Computed values

- KAgH3 (I4/mmm, #139): vdW-DF2 bulk modulus 16 GPa
- Pb4SnSe2Te3 (R-3m, #166): PET-OMat-S (machine-learned potential) bulk modulus 40 GPa
- La2Pt5Si2 (P4/mmm, #123): PET-OMat-S (machine-learned potential) bulk modulus 125 GPa
- CdRhCo2C (P4/mmm): SevenNet-0 (machine-learned potential) bulk modulus 185 GPa
- MgCa (Pm-3m, #221): MACE-MPA-0 (machine-learned potential) bulk modulus 24 GPa
- SrMg2Au2Al2 (R-3m, #166): HSE06 bulk modulus 58 GPa
- Pt4CuAl3 (P2/m, #10): HSE06 bulk modulus 200 GPa
- CoPt7 (Fm-3m, #225): HSE06 (remark: doubtful) bulk modulus 255 GPa
- MgTaCo2 (Fm-3m, #225): EAM (force field) bulk modulus 134 GPa
- WZrSTe3 (P3m1): rVV10 bulk modulus 35 GPa
- Fe3Co3PdNi5 (Pmm2, #25): PET-OMat-S (machine-learned potential) bulk modulus 162 GPa
- TiMnIr6 (P-6m2, #187): SevenNet-0 (machine-learned potential) bulk modulus 262 GPa
- ScYAsSb (R3m, #160): MACE-MPA-0 (machine-learned potential) bulk modulus 70 GPa
- Ir3Ge (Pm-3m, #221), constrained to the Ni3Ge lattice: rVV10 bulk modulus 782 GPa
- chalcopyrite cadmium tin diarsenide: PBEsol bulk modulus 55 GPa
- Ca2Au3Ga (R-3m, #166): PBEsol bulk modulus 87 GPa
- CoPd5 (C2/m, #12): EAM (force field) bulk modulus 204 GPa
- ScIr2Ga (Fm-3m, #225): PET-MAD-S 1.6 (machine-learned potential) bulk modulus 200 GPa
- Pt3Co2 (Cmmm): PET-OMat-S (machine-learned potential) bulk modulus 206 GPa
- Au2CuIn (I-4m2, #119): PET-OMAD-S (machine-learned potential) bulk modulus 125 GPa
- RuCu2 (Cmcm, #63): PBEsol bulk modulus 206 GPa
- PtPd2Zn6 (C2/m, #12): MACE-MPA-0 (machine-learned potential) bulk modulus 111 GPa
- uranium monoarsenide (P63/mmc, #194): MACE-MPA-0 (machine-learned potential) bulk modulus 68 GPa [experiment: UAs (Fm-3m): bulk modulus 90 GPa]
- PuCo2 (Fd-3m, #227): PBEsol (remark: doubtful: the cell is unstable against strain in DFT) bulk modulus 130 GPa
- Mo2CrTaN4 (P-3m1, #164), constrained to the Mo2CrRuN4 lattice: HSE12s bulk modulus 398 GPa
- MgCuNiIn (F-43m, #216): PET-OMat-S (machine-learned potential) bulk modulus 96 GPa
- ScMnPb (Pnma): PET-OMat-S (machine-learned potential) bulk modulus 61 GPa
- MoIrNi (P21/m, #11): PBEsol bulk modulus 304 GPa
- BaCuPS4 (I-4, #82): PBEsol bulk modulus 36 GPa
- Y2Cu2Se (P-6m2): PET-OMat-S (machine-learned potential) bulk modulus 73 GPa
- PdCu (Pmmn, #59): PBEsol bulk modulus 185 GPa
- CaMgS2 (Pmmn, #59): r2SCAN bulk modulus 60 GPa